DFT results

[DFT-r2SCAN] a-InGaZnO4 (cooling rate 3 K/ps), Zn atom (bonded to 4 O at 1.89 to 2.12 Å), sample 4, generated by quenching, no defect introduced (remark: such values missed their lab check; a learned potential made the glass; the sign means little, as η is near 1): ⁶⁷Zn C_Q = 31.4 MHz, electric field gradient asymmetry parameter = 0.94
[r²SCAN with semicore states] amorphous In-Ga-Zn oxide (In:Ga:Zn = 3:1:2), Zn atom (bonded to 4 O at 1.94 to 2.06 Å), defect-free, quenched sample 6 (remark: such values missed their lab check; a learned potential made the glass): ⁶⁷Zn C_Q = 13.8 MHz
[LAK on r²SCAN geometries] amorphous In-Ga-Zn oxide (In:Ga:Zn = 3:1:1), Zn atom (bonded to 4 O at 1.90 to 2.14 Å), defect-free, quenched sample 4 (remark: such values missed their lab check; a learned potential made the glass): ⁶⁷Zn C_Q = 26.7 MHz
[LAK on r²SCAN geometries] amorphous In-Zn mixed oxide with a molar In-to-Zn ratio of 1:2, Zn atom (bonded to 4 O; 3.57 Å from the defect) at an O vacancy (charge +2; the missing O was bonded to 2 In and 2 Zn; nearest metals In at 2.2 Å, Zn at 2.3 Å, Zn at 2.4 Å, In at 2.6 Å and Zn at 3.4 Å) (remark: such values missed their lab check; a learned potential made the glass; includes a lasting rearrangement of the glass): ⁶⁷Zn C_Q = -26.6 MHz